DFT results

β-strontium carbodiimide, (11-20) slab, 7.9 Å film by DFT (PBEsol) → calculated minimum direct band gap 2.914 eV
Hf4AlC2Se [P-6m2], (11-20) surface, 5.0 Å film by DFT (PBEsol) → E_surf 2.40 J/m2
SrAg8Ga4 [C2/m] by MS1 → density of states within about 0.4 eV of the Fermi energy 0.298 states/eV per atom
FeCo4Ni8 [C2/m], (001) surface, 10.1 Å film by DFT (PBEsol) → net spin moment 1.16 μ_B/atom